Simulation summary

Task: estimate the DFT (PBEsol) result for tetragonal TiPd7 [I4/mmm] ((100)-plane biaxial strain: +1.2%).
Answer: calculated VBM–CBM gap 0.00 eV

Task: estimate the DFT (r2SCAN) result for monoclinic Ag2CdSiSeTe3 [Cm] ((100)-plane biaxial strain: -2.4%).
Answer: calculated VBM–CBM gap 0.74 eV

Q: What does evGW0@PBEsol give for monoclinic Sc2InYN4 [Cm]?
A: The calculated VBM–CBM gap is 2.05 eV.

Q: What does HISS give for rhombohedral RbBrF2 [R-3m]?
A: The calculated VBM–CBM gap is 5.52 eV.

Task: estimate the DFT (PBEsol) result for orthorhombic MnOs2Al3 [Cmmm].
Answer: calculated VBM–CBM gap 0.00 eV

Q: What does DFT (r2SCAN) give for rhombohedral Cd5S3Se2 [R-3m]?
A: The calculated VBM–CBM gap is 0.19 eV.

Q: What does rSCAN give for YScSb [P4/nmm]?
A: The calculated VBM–CBM gap is 0.00 eV.

Task: estimate the hybrid DFT (HSE06) result for cubic perovskite strontium metasilicate.
Answer: calculated VBM–CBM gap 4.85 eV